r2SCAN ΔSCF on r2SCAN+rVV10 geometries predicts that a surface Hf atom (bonded to 6 O, and to O of the adsorbate; 1.9 Å below the adsorbate-free surface's top heavy atom) beside reacted acetylacetone (enol) (split into C5H7O2 (on Hf) and H (on O)) on hydroxylated monoclinic HfO2(-111), with 2.3 terminal OH, 2.3 bridging OH and 2.3 H2O per nm² (coverage 0.76 per nm²) (remark: its lab check passed, but had no case like this; its calibration, in a metal, may not carry over; other products may be lower; less sure for a transition metal in a compound) has a core-level Hf 4f7/2 binding energy (from the vacuum level of the adsorbate-free surface, calibrated to one measured line) of 21.14 eV.